Computed values

Within r2SCAN+rVV10, monoclinic FeCoPd2Ni5 [Cm] is found to have a volume per atom of 11.6 A^3/atom.
Within HSE06+D3, a 2D form of trigonal SnPt2Se6 [P-31m] (1 ML) is found to have a conduction band minimum below the vacuum level of 4.05 eV.
A Bi-for-Cd substitution in tetragonal AgCd2AlO4 [I-42m] (1-in-8 replacement) was studied in SevenNet-0 (machine-learned potential), where its substitution energy E_sub equals 0.23 eV.
Within r2SCAN meta-GGA, the (001) surface of HfPd8Al2 [Immm] (6.1 Å film) is found to have a density of states within about 0.2 eV of the Fermi energy of 0.402 states/eV per atom.
Within HSE06 hybrid DFT, a sheet of ZnBr2 is found to have a valence band maximum below the vacuum level of 7.85 eV.
A (11-20)-oriented surface of hexagonal lithium borocarbide [P63/mmc] (5.5 Å thick film) was studied in vdW-DF-cx, where its conduction band minimum below the vacuum level equals 3.39 eV.
A 2D form of monoclinic ordered WS1.5Te0.5 [Cm] (1 ML) was studied in r2SCAN-L (remark: doubtful), where its valence band maximum below the vacuum level equals 5.83 eV.
Within r2SCAN+D3(BJ), a S-for-Se substitution (site 4 of 4) in hexagonal ordered W0.75Mo0.25Se2 [P-6m2] (1-in-24 replacement) is found to have a substitution energy E_sub of -0.53 eV.
Within r2SCAN meta-GGA, a Sn-for-vanadium substitution in orthorhombic magnesium orthovanadate [Cmce] (1-in-4 replacement) is found to have a lattice parameter a of 6.105 angstrom, a cell parameter along the b axis of 11.51 angstrom, a cell length c of 8.431 angstrom, an average distance from the dopant site to its 4 nearest neighbors of 1.950 angstrom and an atomic volume change ΔΩ/Ω_0 of 3.583 %.
Within HISS, YAg2Si2 [I4/mmm] is found to have a density of states within about 0.4 eV of the Fermi energy of 0.178 states/eV per atom.
Within HISS, orthorhombic Pt5Ag3 [Amm2] is found to have a density of states within about 0.4 eV of the Fermi energy of 0.497 states/eV per atom.
triclinic Al3PAsSb [P1] was studied in r2SCAN meta-GGA, where its lattice parameter a equals 4.083 angstrom, its cell parameter along the b axis equals 7.089 angstrom and its cell length c equals 10.81 angstrom.
A (11-20)-oriented surface of trigonal YIr2O6 [P-31m] (5.2 Å thick film) was studied in HSE06 hybrid DFT (remark: not the ground state), where its conduction band minimum below the vacuum level equals 5.30 eV.
A (001)-oriented surface of tetragonal SrIr4In6 [I-42m] (5.0 Å thick film) was studied in MS0 (remark: doubtful: it includes the strain energy of another functional's geometry), where its E_surf equals 1.47 J/m2.
A Zn-for-In substitution (site 3 of 4) in orthorhombic In4AlP4As [Imm2] (1-in-12 replacement) was studied in SevenNet-l3i5 (machine-learned potential), where its substitution energy E_sub equals -0.12 eV.
Experimentally, undoped Cu2CdGeSe4 (α, stannite type, I-42m) has a band gap of 1.29 eV. Within r2SCAN0, a Bi-for-Cd substitution in stannite copper cadmium germanium selenide (1-in-5 replacement) (remark: doubtful) is found to have a calculated largest E_g near the Fermi energy of 1.301 eV and a calculated energy separation between the highest filled and lowest empty states of 1.301 eV.
Within r2SCAN meta-GGA, a Ru-for-Co substitution in cubic RhCoAl2 [Fm-3m] (1-in-8 replacement) (remark: doubtful) is found to have a substitution energy E_sub of -0.84 eV.
hexagonal Au3Ag2Sn3 [P63/mcm] was studied in PET-MAD-S 1.6 (machine-learned potential), where its formation enthalpy equals -0.03 eV atom⁻¹.
Within DFT (PBEsol), a (110)-oriented slab of Au5CuBi4 (film thickness ~12 Å) is found to have a lattice parameter a of 5.951 angstrom, a cell parameter along the b axis of 12.15 angstrom, an avg. NN distance r_NN of 2.691 angstrom and a z_max − z_min of the atomic positions of 10.68 angstrom.
A (100)-oriented surface of tetragonal Al3PAs2 [I-4m2] (7.9 Å thick film) was studied in HSE12, where its calculated E_g (direct) equals 2.560 eV.
A (001)-oriented surface of orthorhombic Zr6N2O [Pnnm] (4.9 Å thick film) was studied in DFT-LDA (remark: doubtful: it includes the strain energy of another functional's geometry), where its E_surf equals 2.39 J/m2.
A neutral As vacancy (site 4 of 4) in monoclinic InGa4NAs4 [Cm] (30-atom host supercell) was studied in SOGGA (remark: doubtful), where its net magnetic moment of the simulation cell (spin only) equals 0.002 μ_B and its maximum site-projected spin moment equals 0.000 μ_B.
Within r2SCAN+D3(BJ)-ATM, a neutral Nb-on-As antisite defect (site 6 of 6) in monoclinic NbMo3As6 [Cm] (30-atom host supercell) is found to have a density of states within about 0.4 eV of the Fermi energy of 0.434 states/eV per atom.
Within PET-OMat-S (machine-learned potential), trigonal YAgS2 [P3m1] is found to have a min. optical phonon freq. at Γ (imag. as negative) of 54.70 cm^-1.